DFT results

When CoHPO3·H2O (space group Pca21) is calculated with r2SCAN+U+rVV10, the modulus of elasticity in shear is 27 GPa and the Young's modulus (Y) is 70 GPa.
We ran r2SCAN+rVV10 on Mn3Pd2 (space group P2/m) and found that its modulus of elasticity in shear is 72 GPa and its Young's modulus (Y) is 183 GPa.
We ran r2SCAN meta-GGA on Sr2BiScO6 (space group P21/c) and found that its modulus of elasticity in shear is 77 GPa and its Young's modulus (Y) is 196 GPa.
When Nb10S16F3 (space group P3m1) is calculated with r2SCAN+rVV10, the modulus of elasticity in shear is 49 GPa and the Young's modulus (Y) is 121 GPa.
When ScMg17Ge9 (space group I-4m2) is calculated with r2SCAN meta-GGA, the modulus of elasticity in shear is 40 GPa and the Young's modulus (Y) is 96 GPa.
When HfSn3F12 (space group P-1) is calculated with r2SCAN meta-GGA, the modulus of elasticity in shear is 13 GPa and the Young's modulus (Y) is 29 GPa.
When NaMn2FeO6 (space group Pnma) is calculated with r2SCAN+U, the modulus of elasticity in shear is 90 GPa and the Young's modulus (Y) is 224 GPa.
We ran r2SCAN meta-GGA on ScTiC (space group F-43m) and found that its modulus of elasticity in shear is 64 GPa and its Young's modulus (Y) is 160 GPa.
When GdRhTiO5 (space group Pbam) is calculated with r2SCAN+U, the modulus of elasticity in shear is 69 GPa and the Young's modulus (Y) is 182 GPa.
When Mg3Al14O24 (space group Cm) is calculated with r2SCAN meta-GGA, the modulus of elasticity in shear is 111 GPa and the Young's modulus (Y) is 281 GPa.
When MnAl (space group Pmma) is calculated with r2SCAN meta-GGA, the modulus of elasticity in shear is 66 GPa and the Young's modulus (Y) is 159 GPa.
We ran r2SCAN+rVV10 on Sr2(CN2)F2 (space group Cmce) and found that its modulus of elasticity in shear is 34 GPa and its Young's modulus (Y) is 90 GPa.
When LaNb8O14 (space group Pbam) is calculated with r2SCAN meta-GGA, the modulus of elasticity in shear is 106 GPa and the Young's modulus (Y) is 271 GPa.
When Sc3Ti3N5 (space group P21/m) is calculated with r2SCAN meta-GGA, the modulus of elasticity in shear is 152 GPa and the Young's modulus (Y) is 366 GPa.
When Mg5Rh6As6 (space group Im-3m) is calculated with DFT (PBEsol), the modulus of elasticity in shear is 53 GPa and the Young's modulus (Y) is 138 GPa.
When Pd4P5S3 (space group P21) is calculated with r2SCAN meta-GGA, the modulus of elasticity in shear is 44 GPa and the Young's modulus (Y) is 114 GPa.
We ran r2SCAN meta-GGA on V3GaC (space group Cmcm) and found that its modulus of elasticity in shear is 93 GPa and its Young's modulus (Y) is 240 GPa.
When HoB4 (space group P4/mbm) is calculated with r2SCAN meta-GGA, the modulus of elasticity in shear is 149 GPa and the Young's modulus (Y) is 353 GPa.
When Ni6Pt5 (space group P1) is calculated with r2SCAN meta-GGA, the modulus of elasticity in shear is 87 GPa and the Young's modulus (Y) is 229 GPa.
We ran r2SCAN meta-GGA on CeMgZr3N6 (space group P21/m) and found that its modulus of elasticity in shear is 112 GPa and its Young's modulus (Y) is 285 GPa.
We ran r2SCAN meta-GGA on Y4Sb3O (space group P4/nmm) and found that its modulus of elasticity in shear is 40 GPa and its Young's modulus (Y) is 101 GPa.
We ran r2SCAN meta-GGA on CaMgS2 (space group Pmma) and found that its modulus of elasticity in shear is 46 GPa and its Young's modulus (Y) is 112 GPa.
We ran DFT (PBEsol) on Ni4ZnGa3Pb (space group P4/nmm) and found that its modulus of elasticity in shear is 38 GPa and its Young's modulus (Y) is 102 GPa.
When Na4GeTe4 (space group P-421c) is calculated with r2SCAN+rVV10, the modulus of elasticity in shear is 7 GPa and the Young's modulus (Y) is 18 GPa.
We ran r2SCAN meta-GGA on Zr16Au17In15 (space group I-43m) and found that its modulus of elasticity in shear is 41 GPa and its Young's modulus (Y) is 109 GPa.
We ran r2SCAN+rVV10 on Na2HfTe3 (space group C2/m) and found that its modulus of elasticity in shear is 20 GPa and its Young's modulus (Y) is 51 GPa.
When OsInGa2 (space group P-421m) is calculated with r2SCAN+rVV10, the modulus of elasticity in shear is 72 GPa and the Young's modulus (Y) is 183 GPa.
When LaCo2Ge2 (space group I4/mmm) is calculated with r2SCAN meta-GGA, the modulus of elasticity in shear is 65 GPa and the Young's modulus (Y) is 161 GPa.
We ran r2SCAN meta-GGA on Mo2NiPt3 (space group Pmmm) and found that its modulus of elasticity in shear is 134 GPa and its Young's modulus (Y) is 347 GPa.
We ran r2SCAN meta-GGA on BiInO4 (space group P-421m) and found that its modulus of elasticity in shear is 63 GPa and its Young's modulus (Y) is 167 GPa.
We ran r2SCAN+rVV10 on In2GeS4 (space group Imma) and found that its modulus of elasticity in shear is 20 GPa and its Young's modulus (Y) is 56 GPa.
When TaCoZn2 (space group F-43m) is calculated with r2SCAN meta-GGA, the modulus of elasticity in shear is 52 GPa and the Young's modulus (Y) is 141 GPa.